Simulation summary

compound, symmetry, system, method, remark, result
SbVSe₄, P6̄m2, "W dopant on a vanadium site, site fraction 1/4", LDA, -, density of states within about 0.4 eV of the Fermi level 0.610 states/eV per atom; spin polarisation near the Fermi level -1.64 %; net spin moment of the cell 0.342 μB; largest spin moment on one atom 0.105 μB
cobalt nickel silicide (CoNi₂Si₆), Immm, "neutral Si vacancy defect (next to 2 Co and 2 Ni), simulation box of 36 atoms", r²SCAN, -, density of states within about 0.4 eV of the Fermi level 0.200 states/eV per atom
Sn₂CGe, P4̄m2, -, PBEsol, -, density of states within about 0.4 eV of the Fermi level 0.226 states/eV per atom
geversite (PtSb₂), -, "neutral Pt-on-Sb antisite defect, simulation box of 24 atoms", PBE, -, density of states within about 0.4 eV of the Fermi level 0.260 states/eV per atom
MoReS2Te2, Imm2, "N substituting for S (next to 1 Mo and 2 Re), 12.5% N", r²SCAN, "doubtful: the average over energy may be far from the value at the Fermi level itself, and can even change the other way", density of states within about 0.4 eV of the Fermi level 0.425 states/eV per atom
CSi₅, P6̄m2, "As dopant on a Si site (site 5 of 5), site fraction 1/30", PBEsol, -, density of states within about 0.4 eV of the Fermi level 0.184 states/eV per atom
intermetallic Au₃Ag₃Sn₂, Amm2, "In dopant on an Au site (site 2 of 2), site fraction 1/12", r²SCAN, doubtful, density of states within about 0.4 eV of the Fermi level 0.305 states/eV per atom
scandium phosphide (Sc₃P₂), P4/m, -, PBE, -, density of states within about 0.4 eV of the Fermi level 0.842 states/eV per atom
L11 PtCu, -, -, PBEsol, doubtful, density of states within about 0.4 eV of the Fermi level 0.497 states/eV per atom
Hf5C2N3, C2/m, -, r²SCAN, -, density of states within about 0.4 eV of the Fermi level 0.212 states/eV per atom
ordered W₀.₅Mo₀.₅N, P3m1, "Mn dopant on a Mo site, 25% Mn doping", r²SCAN+rVV10+SOC, doubtful, density of states within about 0.4 eV of the Fermi level 0.513 states/eV per atom
intermetallic Sn₄CuAu₃, P3̄m1, -, r²SCAN, -, density of states within about 0.4 eV of the Fermi level 0.353 states/eV per atom
zirconium molybdenum sulfide (ZrMoS₄), P6̄m2, -, PBE+D3(BJ), -, density of states within about 0.4 eV of the Fermi level 0.185 states/eV per atom
CuPt-ordered In2AsSb, R3m, -, r²SCAN, doubtful, density of states within about 0.4 eV of the Fermi level 0.028 states/eV per atom
lacunar spinel GaTa₄Se₈, -, -, PBE, doubtful, density of states within about 0.4 eV of the Fermi level 0.406 states/eV per atom
Nb₂CAs MAX phase, -, "B dopant on a C site, 12.5% B doping", PBE, -, density of states within about 0.4 eV of the Fermi level 0.334 states/eV per atom
intermetallic IrCoAl₄, P4/mmm, -, PBE, -, density of states within about 0.4 eV of the Fermi level 0.383 states/eV per atom
tantalum tungsten molybdenum phosphide (TaWMoP₃), Pm, -, r²SCAN, -, density of states within about 0.4 eV of the Fermi level 0.384 states/eV per atom
ZrCu5, F-43m, -, LDA, -, density of states within about 0.4 eV of the Fermi level 0.463 states/eV per atom
zirconium titanium nitride (Zr₂TiN₃), P3̄m1, "F dopant on a N site (next to 3 Ti and 3 Zr), 8.33% F doping", MS2, -, density of states within about 0.4 eV of the Fermi level 0.392 states/eV per atom
nickel boride (Ni₂B), I4/mcm, "Zn dopant on a Ni site, site fraction 1/16", LDA, -, density of states within about 0.4 eV of the Fermi level 0.543 states/eV per atom
barium tantalum oxide (BaTa₃O₆), Cm, -, PBE, -, density of states within about 0.4 eV of the Fermi level 0.329 states/eV per atom
CaCu5-type LaNi₅, P6/mmm, "Y dopant on a La site, 25% Y doping", WC, -, density of states within about 0.4 eV of the Fermi level 1.131 states/eV per atom; spin polarisation near the Fermi level -31.44 %; net spin moment of the cell 5.71 μB; largest spin moment on one atom 0.371 μB
intermetallic Mn₅Pt₃Ni₄, Pm, -, PBEsol, not the ground state, density of states within about 0.4 eV of the Fermi level 1.281 states/eV per atom; spin polarisation near the Fermi level 11.30 %; largest spin moment on one atom 3.205 μB